wurtzite GaN (space group P63mc), Ca on Ga's site next to Fe on Ga's site, charge -1, spin 5/2, about Cs symmetry, nucleus: Ga with 4 N at 1.95 to 1.96 Å, 3.16 Å from the atom with the most spin | HSE06 (remark: the isotropic part lacks core polarization) | principal value of A(⁶⁹Ga) closest to zero: 4.78 MHz | intermediate-magnitude principal value of the ⁶⁹Ga hyperfine tensor: 5.56 MHz | ⁶⁹Ga A-tensor eigenvalue of largest magnitude: 7.65 MHz
beta-gallium sesquioxide, calcium-zirconium pair (Ca_{Ga}–Zr_{Ga}), charge +1, spin 1/2, on the Ga site with 6 O at a mean 2.00 Å and the Ga site with 6 O at a mean 2.00 Å, about C1 symmetry, nucleus: Ga with 6 O at 1.94 to 2.08 Å, 4.35 Å from the atom with the most spin | HSE06 (remark: the isotropic part lacks core polarization) | principal value of A(⁶⁹Ga) closest to zero: -7.90 MHz | intermediate-magnitude principal value of the ⁶⁹Ga hyperfine tensor: -10.1 MHz | ⁶⁹Ga A-tensor eigenvalue of largest magnitude: -10.4 MHz
gallium monophosphide, cadmium-hydrogen pair (Cd_{Ga}–H_{i}), charge -1, spin 1/2, about C3v symmetry, nucleus: Ga with 4 P at 2.36 to 2.37 Å, 2.97 Å from the atom with the most spin, mean of 3 alike | HSE06 (remark: this charge is never the stable one; the isotropic part lacks core polarization) | principal value of A(⁶⁹Ga) closest to zero: 33.0 MHz | intermediate-magnitude principal value of the ⁶⁹Ga hyperfine tensor: 33.5 MHz | ⁶⁹Ga A-tensor eigenvalue of largest magnitude: 34.0 MHz
gallium monoarsenide, oxygen-silicon pair (O_{As}–Si_{As}), charge -1, spin 1/2, about C1 symmetry, nucleus: Ga with 4 As at 2.44 to 2.46 Å, 4.03 Å from the atom with the most spin | HSE06 (remark: this charge is never the stable one; the isotropic part lacks core polarization) | principal value of A(⁶⁹Ga) closest to zero: 135 MHz | intermediate-magnitude principal value of the ⁶⁹Ga hyperfine tensor: 137 MHz | ⁶⁹Ga A-tensor eigenvalue of largest magnitude: 153 MHz